Na3Mg2BiO6 (space group C2/m, monoclinic) was studied in MACE-MPA-0 (machine-learned potential), where its bulk modulus B equals 86 GPa.